Computed values

crystal	symmetry	theory	Debye temperature ΘD from the average sound velocity [K]
trigonal ZrTi2Sr3O9	P-3m1	PBEsol	635.5
Sr5Se4Te	I4/m	HSE06	253.2